Calculated properties

PBEsol gives ordered Ga0.4Al0.6As0.8P0.2 (No. 160) a theoretical E_gap of 1.11 eV.
AM05 predicts that K2NiF4-type Rb2ZnF4 (No. 139) has a theoretical E_gap of 4.76 eV.
LDA gives intermetallic Hf2WPd (No. 123) (under uniaxial strain of +4.5% in the [110] direction) a theoretical E_gap of 0.00 eV.
PBEsol predicts that ordered Mg0.25Zn0.75SiO3 (No. 5) has a theoretical E_gap of 3.67 eV.
HSE06 gives Ca2AlSbO6 (No. 12) a theoretical E_gap of 5.04 eV.
revM06 gives AgZnPO4 (No. 82) (+1.6% biaxial strain parallel to (001), zero out-of-plane strain) a theoretical E_gap of 5.79 eV.
evGW@r2SCAN gives ordered In0.5Al0.5P0.75Sb0.25 (No. 160) ((11-20) plane strained biaxially by +2%) a theoretical E_gap of 1.12 eV.
BEEF-vdW predicts that HfRu2In (Immm) has a theoretical E_gap of 0.00 eV.
HSE06 gives intermetallic W2Ru5Al (No. 38) a theoretical E_gap of 0.00 eV.
LAK gives BeCdSe2 (beryllium cadmium selenide) (No. 115) a theoretical E_gap of 2.24 eV.
TASK predicts that TlMgGaI2Br4 (No. 5) has a theoretical E_gap of 2.97 eV.
r2SCAN gives intermetallic SrZn4 (No. 139) a theoretical E_gap of 0.00 eV.
HSE06 predicts that MgTe (Fm-3m) (+4.5% biaxial strain in the (111) plane, other dimensions held) has a theoretical E_gap of 0.71 eV. As measured, unstrained MgTe (phase not stated) has a band gap of 3.49 eV.
HSE12s+SOC predicts that rock-salt HfC (Fm-3m) has a theoretical E_gap of 0.00 eV.
HISS gives intermetallic Ag8CuNi (No. 65) a theoretical E_gap of 0.00 eV.
HSE06 gives CaZn2GaAl (I-4m2) a theoretical E_gap of 0.00 eV.